DFT results

Calculations on CdHf$_2$TeO$_8$ in Cmmm with r2SCAN yield an average volume per atom of 12 Å3/atom.
With r2SCAN+rVV10, we obtain for CsSrSbSe$_4$ in P2$_1$/m a minimum Sb–Se interatomic distance of 2.47 Å, a minimum Sr–Se interatomic distance of 3.15 Å and a minimum Cs–Se interatomic distance of 3.54 Å.